With HSE, we obtain for a neutral selenium-site vacancy (V<sub>Se</sub>) (next to 1 Sn and 2 Ti) in PtSn<sub>2</sub>TiSe<sub>8</sub> [P2/m] (supercell size: 24 atoms) a density of states within about 0.4 eV of the Fermi energy of 0.074 states/eV per atom. Calculations on a neutral iridium antisite on the indium site (Ir<sub>In</sub>) in InIr<sub>2</sub>Zr [P4/mmm] (supercell size: 32 atoms) with HISS yield a density of states within about 0.4 eV of the Fermi energy of 0.242 states/eV per atom. With GGA-PBEsol, we obtain for Ti substituting for Ta (site 2 of 2) in ZrTa4C5 [I4/mmm] (1 in 20) a density of states within about 0.4 eV of the Fermi energy of 0.299 states/eV per atom. With HSE, we obtain for an antimony atom occupying a tin lattice site (Sb<sub>Sn</sub>) in Sn<sub>2</sub>Rh [Fm-3m] (substituted fraction x = 1/16) a density of states within about 0.4 eV of the Fermi energy of 0.288 states/eV per atom.